First-principles data

MACE-MPA-0+D3(BJ) (machine-learned potential) run on barium lithium fluoride [Pm-3m], strained +4.5% in shear between [110] and [001] finished: E_strained − E_unstrained = 4.061 meV/atom, shear stress = 2.248 GPa
SevenNet-l3i5+D3(BJ) (machine-learned potential) run on MgCdZn4O6 [Cm], -2.4% uniaxial strain along [010] finished: E_strained − E_unstrained = 2.306 meV/atom, uniaxial stress (tension positive) = -2.419 GPa